{"compound": "ordered TiS₁.₄Se₀.₆", "space_group": "P3m1", "method": "PBE+D3(BJ)", "formation energy per atom [eV atom⁻¹]": -1.34}
{"compound": "In4GaAsSb4", "space_group": "R-3m", "method": "AM05", "remark": "doubtful: it includes the strain energy of another functional's geometry", "formation energy per atom [eV atom⁻¹]": 0.01}
{"compound": "Pb₂NiSe₂Te", "space_group": "P3m1", "method": "MACE-MPA-0 (machine-learned potential)", "remark": "doubtful: it relaxed to a cell whose proportions differ from the given one's by over 8%", "formation energy per atom [eV atom⁻¹]": -0.30}
{"compound": "YTe₂I₂", "system": "sheet", "method": "r²SCAN+SOC", "remark": "doubtful: it includes the strain energy of another functional's geometry", "formation energy per atom [eV atom⁻¹]": -1.17}
{"compound": "V₂MnFe", "space_group": "P4/mmm", "method": "vdW-DF-C09", "remark": "doubtful: it includes the strain energy of another functional's geometry", "formation energy per atom [eV atom⁻¹]": -0.26}
{"compound": "YSc2N3", "space_group": "Immm", "method": "GGA-PBEsol", "formation energy per atom [eV atom⁻¹]": -1.97}
{"compound": "Sc₃TaO₇", "space_group": "C222₁", "method": "GGA-PBE", "formation energy per atom [eV atom⁻¹]": -3.27}
{"compound": "InBSb2", "space_group": "R3m", "method": "PET-MAD-S 1.6 (machine-learned potential)", "formation energy per atom [eV atom⁻¹]": 0.33}
{"compound": "V3Mn2Ga6", "space_group": "Pmmn", "method": "GGA-PBE", "formation energy per atom [eV atom⁻¹]": -0.13}
{"compound": "Mg₂TlInI₈", "space_group": "Cmmm", "method": "GGA-PBE", "remark": "doubtful: it includes the strain energy of another functional's geometry", "formation energy per atom [eV atom⁻¹]": -0.82}
{"compound": "Pb₃S₂Te", "space_group": "P3̄m1", "method": "DFT-LDA", "formation energy per atom [eV atom⁻¹]": -0.51}
{"compound": "W2Mo2S3Se5", "space_group": "P3m1", "method": "DFT-LDA", "remark": "doubtful: it includes the strain energy of another functional's geometry", "formation energy per atom [eV atom⁻¹]": -0.81}
{"compound": "ordered Sb₂Se₀.₅Te₂.₅", "space_group": "R3̄m", "method": "DFT-LDA", "formation energy per atom [eV atom⁻¹]": -0.15}
{"compound": "NaLaHf2O6", "space_group": "Fm-3m", "method": "r2SCAN meta-GGA", "formation energy per atom [eV atom⁻¹]": -3.52}
{"compound": "Y₂NF₂Br", "space_group": "P6̄m2", "method": "PET-MAD-S 1.6 (machine-learned potential)", "formation energy per atom [eV atom⁻¹]": -3.05}
{"compound": "ordered Na₀.₅Li₀.₅FeF₃", "space_group": "Amm2", "system": "ferromagnetic", "method": "r2SCAN meta-GGA", "remark": "doubtful: it includes the strain energy of another functional's geometry", "formation energy per atom [eV atom⁻¹]": -2.55}
{"compound": "GeSi3O8", "space_group": "R3m", "method": "revPBE", "formation energy per atom [eV atom⁻¹]": -2.20}
{"compound": "Fe₁₂Co₁₀ZnB₆", "space_group": "Fm3̄m", "method": "GGA-PBE", "formation energy per atom [eV atom⁻¹]": -0.16}
{"compound": "HfZr3Se8", "space_group": "I-42m", "method": "optB86b-vdW", "remark": "doubtful: it includes the strain energy of another functional's geometry", "formation energy per atom [eV atom⁻¹]": -1.10}
{"compound": "bismuth arsenide (BiAs)", "space_group": "R3m", "method": "r²SCAN+D3(BJ)", "remark": "doubtful: it includes the strain energy of another functional's geometry", "formation energy per atom [eV atom⁻¹]": -0.04}
{"compound": "ordered MgZr₀.₅Ti₀.₅O₃", "space_group": "Pmm2", "method": "MACE-MPA-0+D3(BJ) (machine-learned potential)", "formation energy per atom [eV atom⁻¹]": -2.92}
{"compound": "Li3AlGa2S6", "system": "sheet", "method": "r²SCAN+rVV10", "formation energy per atom [eV atom⁻¹]": -1.05}
{"compound": "Eu₆CdIn", "space_group": "P6̄m2", "method": "PET-OMat-S (machine-learned potential)", "formation energy per atom [eV atom⁻¹]": -0.20}
{"compound": "ordered In₀.₈Ga₀.₂N", "space_group": "Imm2", "method": "PET-OMAD-S (machine-learned potential)", "formation energy per atom [eV atom⁻¹]": -0.10}
{"compound": "MnFe2CoGe2", "space_group": "P3m1", "method": "GGA-PBEsol", "formation energy per atom [eV atom⁻¹]": -0.21}
{"compound": "TiCoAl₂", "space_group": "P4/mmm", "method": "GGA-PBEsol", "formation energy per atom [eV atom⁻¹]": -0.40}
{"compound": "Co₂SiWO₇", "space_group": "Cm", "method": "GGA-PBEsol", "formation energy per atom [eV atom⁻¹]": -1.69}
{"compound": "caesium silver indium chloride (Cs₂AgInCl₆)", "space_group": "P4/mmm", "method": "SevenNet-0 (machine-learned potential)", "formation energy per atom [eV atom⁻¹]": -1.44}
{"compound": "ordered SrHf₀.₅Zr₀.₅O₃", "space_group": "I4/m", "method": "revTPSS", "remark": "doubtful: it includes the strain energy of another functional's geometry", "formation energy per atom [eV atom⁻¹]": -3.38}
{"compound": "IrCuAl₆", "space_group": "P6̄m2", "method": "BLYP", "remark": "doubtful: it includes the strain energy of another functional's geometry", "formation energy per atom [eV atom⁻¹]": -0.32}
{"compound": "Be₁₂Hf", "space_group": "I4/mmm", "method": "PET-OMat-S (machine-learned potential)", "formation energy per atom [eV atom⁻¹]": -0.18}
{"compound": "Mn₆ZnAlC₂", "space_group": "P4/mmm", "method": "MACE-MPA-0 (machine-learned potential)", "formation energy per atom [eV atom⁻¹]": -0.17}